Computed values

When tetragonal Al6Ga4TaZr (I-42m, #121) is calculated with DFT (PBEsol) (remark: doubtful), the enthalpy of mixing ΔH_mix from the P-4m2 end members TaGa2Al3 and ZrGa2Al3 is 4.379 meV per atom.